With DFT-r2SCAN, we obtain for a Ga atom (neighbours O at 1.85, 1.85 and 1.85 Å; H at 1.65 Å; nearest metal Zn at 3.03 Å; 1.65 Å from the defect) at an O vacancy holding one H (charge +1; as H on metal; the missing O was bonded to 2 Ga and 1 Zn; nearest metals Ga at 1.8 Å, Zn at 1.8 Å, Ga at 2.9 Å, Zn at 3.8 Å and Ga at 3.9 Å) in InGaZnO₄ in the amorphous phase (remark: such values missed their lab check; a learned potential made the glass) a ⁷¹Ga quadrupole coupling C_Q (eQV_zz/h) of 15.8 MHz and an asymmetry parameter η of the electric field gradient tensor of 0.69.
Calculations on a Ga atom (neighbours O at 1.80, 1.81, 1.93 and 1.99 Å; nearest metal Zn at 2.96 Å; 2.63 Å from the defect) at interstitial H (charge +1; as a hydroxyl; nearest metals In at 2.6 Å, Ga at 2.6 Å, In at 2.7 Å, Ga at 2.7 Å and Ga at 3.0 Å) in amorphous indium gallium zinc oxide with an atomic ratio of In:Ga:Zn = 2:2:1 with LAK on r2SCAN geometries (remark: such values missed their lab check; a learned potential made the glass) yield a ⁷¹Ga quadrupole coupling C_Q (eQV_zz/h) of -39.8 MHz and an asymmetry parameter η of the electric field gradient tensor of 0.30.
Calculations on a Ga atom (bonded to 4 O; 3.73 Å from the defect) at an O vacancy holding two H (charge 0; as two H on metals; the missing O was bonded to 1 In, 2 Ga and 1 Zn; nearest metals Zn at 1.9 Å, Ga at 2.0 Å, In at 2.2 Å, Ga at 3.0 Å and Ga at 3.2 Å) in amorphous indium gallium zinc oxide with an atomic ratio of In:Ga:Zn = 1:2:1 with HSE06 on r2SCAN geometries (remark: such values missed their lab check; a learned potential made the glass; includes a lasting rearrangement of the glass) yield a ⁷¹Ga quadrupole coupling C_Q (eQV_zz/h) of 40.1 MHz.
With HSE06 on r2SCAN geometries, we obtain for a Ga atom (bonded to 4 O at 1.80 to 1.89 Å) in amorphous indium gallium zinc oxide with an atomic ratio of In:Ga:Zn = 2:3:1 (defect-free, quenched sample 2) (remark: such values missed their lab check; a learned potential made the glass) a ⁷¹Ga quadrupole coupling C_Q (eQV_zz/h) of -16.0 MHz.
With HSE06 on r2SCAN geometries, we obtain for a Ga atom (bonded to 4 O; 3.05 Å from the defect) at an O vacancy holding two H (charge +2; as one H on metal and a hydroxyl; the missing O was bonded to 1 Ga and 3 Zn; nearest metals Ga at 1.7 Å, Zn at 2.1 Å, Zn at 2.2 Å, Zn at 2.7 Å and Ga at 3.0 Å) in amorphous indium gallium zinc oxide with an atomic ratio of In:Ga:Zn = 1:3:2 (remark: such values missed their lab check; a learned potential made the glass; includes a lasting rearrangement of the glass) a ⁷¹Ga quadrupole coupling C_Q (eQV_zz/h) of 8.8 MHz.
Calculations on a Ga atom (bonded to 4 O at 1.80 to 1.90 Å) in a-GaZnO (Ga:Zn = 1:2) (defect-free, quenched sample 2) with DFT-r2SCAN (remark: such values missed their lab check; a learned potential made the glass; the sign means little, as η is near 1) yield a ⁷¹Ga quadrupole coupling C_Q (eQV_zz/h) of 13.9 MHz and an asymmetry parameter η of the electric field gradient tensor of 0.93.
Calculations on a Ga atom (bonded to 5 O at 1.84 to 2.17 Å) in a-InGaO (In:Ga = 1:5) (defect-free, quenched sample 1) with LAK on r2SCAN geometries (remark: such values missed their lab check; a learned potential made the glass; the sign means little, as η is near 1) yield a ⁷¹Ga quadrupole coupling C_Q (eQV_zz/h) of -24.9 MHz.
With LAK on r2SCAN geometries, we obtain for a Ga atom (bonded to 5 O; 3.94 Å from the defect) at interstitial H (charge +1; as a hydroxyl; nearest metals In at 2.5 Å, Zn at 2.7 Å, In at 2.8 Å, Ga at 2.9 Å and In at 3.1 Å) in amorphous indium gallium zinc oxide with an atomic ratio of In:Ga:Zn = 2:1:2 (remark: such values missed their lab check; a learned potential made the glass) a ⁷¹Ga quadrupole coupling C_Q (eQV_zz/h) of 12.1 MHz.
With HSE06 on r2SCAN geometries, we obtain for a Ga atom (neighbours O at 1.82, 1.85 and 1.87 Å; H at 1.59 Å; nearest metal Zn at 3.03 Å; 1.59 Å from the defect) at an O vacancy holding one H (charge -1; as H on metal; the missing O was bonded to 1 In, 1 Ga and 2 Zn; nearest metals In at 1.9 Å, Ga at 1.9 Å, Zn at 2.4 Å, Zn at 2.4 Å and Zn at 3.4 Å) in amorphous indium gallium zinc oxide with an atomic ratio of In:Ga:Zn = 2:1:3 (remark: such values missed their lab check; a learned potential made the glass; it may ionize in a larger cell; metals trap two of the electrons, and in HSE06 such forms are almost never as stable as charge +1) a ⁷¹Ga quadrupole coupling C_Q (eQV_zz/h) of 13.9 MHz and an asymmetry parameter η of the electric field gradient tensor of 0.65.
With LAK on r2SCAN geometries, we obtain for a Ga atom (bonded to 4 O; 3.63 Å from the defect) at interstitial H (charge -1; as a hydroxyl; nearest metals Ga at 2.4 Å, Zn at 2.4 Å, Zn at 2.7 Å, Zn at 3.1 Å and Zn at 3.2 Å) in a-GaZnO (Ga:Zn = 1:1) (remark: such values missed their lab check; a learned potential made the glass; metals trap two of the electrons, and in HSE06 such forms are almost never as stable as charge +1; includes a lasting rearrangement of the glass) a ⁷¹Ga quadrupole coupling C_Q (eQV_zz/h) of 16.2 MHz.
Calculations on a Ga atom (bonded to 4 O at 1.85 to 1.92 Å) (the higher in coupling of 2 such) in amorphous In-Ga-Zn oxide (In:Ga:Zn = 4:2:3) (defect-free, quenched sample 2) with r2SCAN with semicore states (remark: such values missed their lab check; a learned potential made the glass) yield a ⁷¹Ga quadrupole coupling C_Q (eQV_zz/h) of 17.2 MHz.
Calculations on a Ga atom (bonded to 4 O and 1 H; to 4 O without the defect; 1.99 Å from the defect) at interstitial H (charge -1; as H on metal; nearest metals Ga at 1.7 Å, Ga at 2.0 Å, Ga at 2.2 Å, Ga at 2.7 Å and Ga at 2.9 Å) in a-GaZnO (Ga:Zn = 5:1) with HSE06 on r2SCAN geometries (remark: such values missed their lab check; a learned potential made the glass; usually not the lowest form at this charge; the sign means little, as η is near 1) yield a ⁷¹Ga quadrupole coupling C_Q (eQV_zz/h) of -14.1 MHz.